Simulation summary

According to GGA-PBE, L10 AuAg (P4/mmm) (-1.5% uniaxial strain along [100]) has a density of states within about 0.2 eV of the Fermi energy of 0.284 states/eV per atom, a mean carrier speed at the Fermi energy of 12.46 10⁵ m/s, a strain energy E$_{s}$ of 0.375 meV per atom and a tension-positive uniaxial stress of -0.946 GPa.